Calculated properties

DFT-PBE gives LaZnPO (space group Pmmn) (under +0.5% of biaxial strain in the (100) plane (on the ordered crystal's own axes)) a unit-cell parameter a of 4.036 Å, a b of 4.066 Å and a c of 8.996 Å.
DFT-r2SCAN predicts that Sb substituting for Sn (site 2 of 2) in HfSn3O8 (space group C222) (1 in 12) has a unit-cell parameter a of 5.644 Å, a b of 10.43 Å, a c of 5.643 Å, a mean distance between the dopant and its 6 nearest neighbours of 2.057 Å and a relative change in volume per atom of 0.742 %.
DFT-PBE predicts that a thin film exposing the (11-20) face of gallium aluminum nitride GaAlN2 (slab thickness of about 8 Å) has a unit-cell parameter a of 5.143 Å, a b of 5.493 Å, an average nearest-neighbour interatomic distance of 1.871 Å and a thickness excluding van der Waals radii of 6.463 Å.
DFT-PBEsol gives trigonal Se (space group P3221) a unit-cell parameter a of 4.015 Å and a c of 5.130 Å. Experiment gives it a = 4.364, c = 4.959 Å (grey, hexagonal (A8), 293 K).
DFT-r2SCAN predicts that Ga substituting for Cd (site 2 of 4) in magnesium cadmium zinc oxide MgCd4Zn3O8 (space group Pm, #6) (doped with 12.5% gallium) has a unit-cell parameter a of 8.022 Å, a b of 3.400 Å, a c of 8.090 Å, a mean distance between the dopant and its 4 nearest neighbours of 1.889 Å and a relative change in volume per atom of -1.740 %.
DFT-PBEsol predicts that SiGe (space group Imm2, #44) ((110) biaxial strain, ε_∥ = +1.2%) has a unit-cell parameter a of 3.913 Å, a b of 3.963 Å and a c of 5.604 Å.
rev-vdW-DF2 gives Te substituting for Se (site 4 of 4) in a sheet of GeSb2Se4 (1 of 16 replaced) a unit-cell parameter a of 4.003 Å, a thickness excluding van der Waals radii of 10.77 Å, a mean distance between the dopant and its 3 nearest neighbours of 2.977 Å and a per-atom area change ΔA/A_0 of 0.759 %.
PBE+D3(BJ) gives Ge substituting for Ga (site 3 of 4) in Ga4Se3S (space group P3m1, #156) (1-in-16 doping, with -2.4% equibiaxial strain parallel to (0001)) a unit-cell parameter a of 3.639 Å, a c of 16.05 Å, a mean distance between the dopant and its 4 nearest neighbours of 2.518 Å and a relative change in volume per atom of 0.133 %.
PBE+D3(BJ) gives As substituting for Se (site 1 of 2) in NbSeTe (space group P-6m2, #187) (1 of 12 replaced) a unit-cell parameter a of 3.502 Å, a c of 26.26 Å, a mean distance between the dopant and its 3 nearest neighbours of 2.563 Å and a relative change in volume per atom of -0.085 %.
DFT-PBEsol predicts that Ni2AuInBi (space group P3m1) has a unit-cell parameter a of 4.361 Å and a c of 5.389 Å.
DFT-PBE predicts that Si substituting for In in indium gallium aluminum oxide In2GaAlO6 (space group P-6m2, #187) (1 of 6 replaced) has a unit-cell parameter a of 3.282 Å, a c of 12.12 Å, a mean distance between the dopant and its 6 nearest neighbours of 1.868 Å and a relative change in volume per atom of -2.832 %.
DFT-PBE gives a thin film exposing the (111) face of intermetallic Fe3Pt (slab thickness of about 9 Å) a unit-cell parameter a of 5.286 Å, an average nearest-neighbour interatomic distance of 2.612 Å and a thickness excluding van der Waals radii of 6.457 Å.
DFT-PBE gives the zirconium titanium nitride ZrTi7N4 (space group Amm2, #38) a unit-cell parameter a of 6.144 Å, a b of 7.014 Å and a c of 7.181 Å.
DFT-r2SCAN gives the titanium oxide TiO2 (space group P6_222, #180) a unit-cell parameter a of 5.720 Å, a c of 6.286 Å, a density of 2.234 g cm⁻³, an average nearest-neighbour interatomic distance of 1.812 Å and a minimum interatomic distance of 1.812 Å. Experiment gives TiO2 (rutile, P42/mnm) a density of 4245 kg/m³ (calculated from lattice parameters).
DFT-PBEsol gives the tungsten molybdenum nitride WMoN2 (space group Pmm2, #25) a unit-cell parameter a of 2.846 Å, a b of 2.851 Å and a c of 4.941 Å.
DFT-PBEsol predicts that the manganese selenide MnSe (space group P-3m1, #164) has a unit-cell parameter a of 3.681 Å and a c of 6.046 Å.
DFT-PBE predicts that the cadmium yttrium zinc oxide Cd2YZn5O8 (space group P1, #1) (two solute atoms far from each other) has a unit-cell parameter a of 6.503 Å, a b of 6.862 Å, a c of 10.69 Å and a shortest Y–Y distance of 5.761 Å.
DFT-PBEsol gives CuGaSSe (space group P3m1) a unit-cell parameter a of 3.853 Å, a c of 6.301 Å, a density of 5.006 g cm⁻³, an average nearest-neighbour interatomic distance of 2.299 Å and a mean separation ⟨d⟩ between gallium and its 4 closest neighbors of 2.404 Å.
DFT-PBE predicts that the gallium aluminum nitride Ga3AlN4 (space group Pmc2_1, #26) has a unit-cell parameter a of 3.195 Å, a b of 11.06 Å, a c of 5.194 Å, a density of 5.285 g cm⁻³, an average nearest-neighbour interatomic distance of 1.934 Å and a mean separation ⟨d⟩ between aluminum and its 4 closest neighbors of 1.910 Å.
DFT-PBE gives Ni at a substitutional site in face-centered cubic Co (doped with 3.7% nickel) a unit-cell parameter a of 3.517 Å, a mean distance between the dopant and its 12 nearest neighbours of 2.493 Å and a relative change in volume per atom of 0.205 %.
DFT-PBEsol predicts that rock-salt PbTe (space group Fm-3m) has a unit-cell parameter a of 6.428 Å, a density of 8.371 g cm⁻³, an average nearest-neighbour interatomic distance of 3.214 Å and a mean separation ⟨d⟩ between tellurium and its 6 closest neighbors of 3.214 Å. In the lab, it shows a = 6.44 Å (300 K) and a density of 8.16 g/cm³ (given as specific gravity).
DFT-PBEsol predicts that Ti substituting for Ta in intermetallic CaTaFe4 (space group F-43m, #216) (1 of 4 replaced) (remark: doubtful) has a unit-cell parameter a of 6.882 Å, a mean distance between the dopant and its 16 nearest neighbours of 2.891 Å and a relative change in volume per atom of -0.197 %.
DFT-PBEsol gives Pt3Cs2S2Se2 (space group Fmm2, #42) a unit-cell parameter a of 6.506 Å, a b of 11.09 Å, a c of 13.71 Å, a density of 7.206 g cm⁻³, an average nearest-neighbour interatomic distance of 2.676 Å and a minimum interatomic distance of 2.341 Å.
DFT-PBEsol gives B11 CuTi a unit-cell parameter a of 3.077 Å, a c of 5.843 Å, a density of 6.690 g cm⁻³, an average nearest-neighbour interatomic distance of 2.566 Å and a minimum interatomic distance of 2.525 Å. As measured, it has a = 3.12, c = 5.9 Å (γ, B11). As measured, CuTi (amorphous) has a density of 6.25 g/cm³.